* Kr–Ru pair (neutral atoms, isolated), lowest-energy state found, classical scattering from the repulsive branch, as a function of c.m. collision energy: scalar-relativistic LDA (remark: not checked against measurements) momentum-transfer cross section at 100 eV 4.62 Å², momentum-transfer cross section at 300 eV 2.98 Å², momentum-transfer cross section at 1000 eV 1.64 Å², momentum-transfer cross section at 3000 eV 0.855 Å²
* amorphous Al2O3 surface with an F coverage of 7.2 nm⁻², reaction Al(HCOO)* + 2 F* → Al vacancy + AlF2(HCOO)(g) at a top Al atom (originally bonded to 2 O and 2 F), 1.11 nm² surface cell: r2SCAN+rVV10 (remark: not checked against measurements; one patch of a glass that a learned potential made; the surface is metastable, as it has a lower form) ΔE_des of the etch product 3.23 eV
* the reaction Ti(CH3)2Cp2* + H* → Ti(CH3)Cp2* + CH4* on Si-terminated C54-TiSi2(111): rev-vdW-DF2 (remark: this method puts whole depositions too far uphill) ΔE of reaction with adsorbates at infinite separation -0.98 eV
* Ti(0001) with 0.8×10¹⁴ cm⁻² F adsorbed on the terrace, etch step *TiF2 + *F → TiF3(g) (the Ti is an adatom, and takes F from the terrace), 1.19 nm² surface cell: r2SCAN+rVV10 (remark: r2SCAN+rVV10's magnetism here may be an artefact; the open-shell product is less sure) zero-point vibrational energy correction to the reaction energy, final state the separated products -0.05 eV
* loss of the N(CH3)2 ligand from adsorbed Al(N(CH3)2)(Cp) to form surface-bound Al(Cp) and N(CH3)2 species on Al/Ni-terminated NiAl(110): optB88-vdW//rev-vdW-DF2 (remark: the same calculation in rev-vdW-DF2 missed its lab check) activation barrier relative to the adsorbed reactant 0.72 eV
* β-Si3N4 (P63/m), Pb on Si's site, charge -2: r2SCAN (remark: such values missed their lab check) N 1s ΔBE (initial state, defective minus perfect crystal, 3-atom average at 1.9 Å from the defect center) -2.17 eV, initial-state N 1s BE shift vs. pristine bulk (one atom, 2.8 Å from defect center) -3.39 eV, Si 2p ΔBE (initial state, defective minus perfect crystal, 4-atom average at 2.9 Å from the defect center) -1.27 eV, initial-state N 1s BE shift vs. pristine bulk (one atom, 2.9 Å from defect center) -0.69 eV, Si 2p ΔBE (initial state, defective minus perfect crystal, 2-atom average at 3.0 Å from the defect center) -1.28 eV, N 1s ΔBE (initial state, defective minus perfect crystal, 2-atom average at 3.5 Å from the defect center) -0.66 eV
* Ru(0001) (clean surface), tetrakis(dimethylamido)titanium adsorbed on a full inhibitor layer of butanethiol (bound by BuSH → C4H9S* + ½ H2; 5.7 per nm²), 1.57 nm² supercell: r2SCAN+rVV10 closest H···H contact between the adsorbed molecule and the inhibitor layer 2.25 Å, vertical position of the precursor's Ti atom relative to the topmost non-hydrogen atom of the unperturbed layer, positive above 3.5 Å, Bader net charge of the adsorbate 0.02 e
* gaseous RhHBr2: PBE0-D3(BJ) (remark: a ground state's spin is unsure) μ 2.41 D, energy of the highest occupied molecular orbital -7.43 eV, calculated E_gap (HOMO-LUMO) 3.19 eV, ZPVE 24.0 kJ mol⁻¹, S⦵(298 K) 332 J/(mol K), wavenumber of the strongest IR-active mode in the harmonic approximation 318 1/cm
* gas-phase dissociative electron attachment e⁻ + Hthd → (CH3)3CC(O)CHC(OH)C(CH2)(CH3)2⁻ (rearranged) + H, parent molecule: 2,2,6,6-tetramethyl-3,5-heptanedione (enol): r2SCAN-D4//ωB97X-D3(BJ) (remark: not checked against measurements) thermochemical threshold at 0 K 1.44 eV
* reaction SiO* → O* + Si* on Si-terminated tetragonal MoSi2(112) precovered with 14.5 O per nm², surface cell area 1.24 nm²: r2SCAN+rVV10//rev-vdW-DF2 (remark: not checked against measurements; the surface itself rearranges; the layer rearranges into a higher form than its reference, and a lower one may exist; the layer has a lower arrangement that the search missed; may include a further rebuilding of the surface) ΔE of reaction with adsorbates at infinite separation 1.21 eV
* bare W(110), N atom (bonded to 2 H and C, and to W of the surface) of intact adsorbed aniline, coverage 0.88 per nm²: r2SCAN ΔSCF on r2SCAN+rVV10 geometries (remark: not checked against measurements) core-level N 1s binding-energy shift (relative to N bonded to 2 H and C in gaseous aniline, after adding the adsorbate-free surface's work function) 0.17 eV, initial-state part of the N 1s shift (relative to N bonded to 2 H and C in gaseous aniline, after adding the adsorbate-free surface's work function) 2.82 eV, final-state (screening) part of the N 1s shift (relative to N bonded to 2 H and C in gaseous aniline, after adding the adsorbate-free surface's work function) -2.65 eV
* gas-phase abstraction reaction of H atoms with ZrF4 to give ZrF3 and HF: CCSD(T)//ωB97X-D3(BJ) (remark: the same calculation in ωB97M-V missed its lab check on activation energies; its basis overbinds saddles with such heavy atoms, so the barrier is probably too low) enthalpy barrier at 298 K with respect to the free reactants on the doublet potential energy surface 95.4 kJ mol⁻¹
* CH2CHCH on the (110) surface of molybdenum precovered with 9.1 oxygen atoms per nm², surface cell area 1.75 nm²: optB88-vdW//rev-vdW-DF2 (remark: the same calculation in rev-vdW-DF2 missed its lab check on clean surfaces; the clean surface's cell may differ in width) shift in adsorption energy vs. the clean surface (positive if weaker) 1.09 eV
* F_i defect in amorphous In-Ga oxide, cation ratio In:Ga = 1:5, fluoride site at q = -1, F–Ga bond lengths 1.87 and 2.16 Å, Fermi level at the CBM, referenced to ½F2: DD-PBE0 (remark: a learned potential made the glass; not checked against measurements; one site in one model) E_f (q = -1) -3.72 eV
* gas-phase reaction SiH2Br2 + NH3 → SiHBr2(NH2) + H2: r2SCAN-D4//PBE0-D3(BJ) (remark: not checked against measurements; the barrier from the reactants' complex may be much higher) enthalpy of activation at 298 K (one step, relative to separated reactants) 127.0 kJ mol⁻¹
* bare (100)-oriented MgO substrate, etch step *Mg + *OH + HCl(g) → *Mg-Cl + H2O(g) (HCl turning OH into H2O; once the site has reacted with 1 HCl), 1.41 nm² surface cell: HSE06-D3(BJ)//r2SCAN+rVV10 (remark: not checked against measurements) E_a (from the adsorbed state) 1.04 eV, relative TS energy (separated reactants = 0) 0.27 eV, overall activation energy (maximum energy rise from any state to any later state, desorption included) 1.19 eV